Computed values

We ran MS0 on Ni2TeSe3 in C2/m (remark: doubtful: it includes the strain energy of another functional's geometry) and found that its formation energy from the elements is -0.29 eV atom⁻¹. We ran LDA on Zr2AlSi2 in Immm (remark: doubtful: it includes the strain energy of another functional's geometry) and found that its formation energy from the elements is -0.80 eV atom⁻¹. When PdPtGe2S8 in C2/m is calculated with rev-vdW-DF2, the formation energy from the elements is -0.41 eV atom⁻¹. We ran r²SCAN on YZrBi in I4/mmm and found that its formation energy from the elements is -0.70 eV atom⁻¹. We ran PET-OMAD-S (machine-learned potential) on ZrPdAg in I4mm and found that its formation energy from the elements is -0.48 eV atom⁻¹. We ran HSE06 on BaSn2Ge in I-42m and found that its formation energy from the elements is -0.37 eV atom⁻¹. We ran PBEsol on Hf2Ni3 in Cmce and found that its formation energy from the elements is -0.43 eV atom⁻¹. When Nb4W3Mo2 in P-3m1 is calculated with PBEsol, the formation energy from the elements is -0.10 eV atom⁻¹.